Al2GeTe in I-42d | strained cells' stresses (r2SCAN+rVV10) | P-wave modulus (AMSET input) 101 GPa
(100) Bi3YS6 surface in P21/m | r2SCAN+rVV10 | surface energy 0.43 J m-2